Calculated properties

| compound | symmetry | method | computed energy band gap [eV] |
|---|---|---|---|
| Sc3InN4 | C2/m | r2SCAN | 1.4 |
| γ-Ge3N4 | Fd-3m | LDA | 2.1 |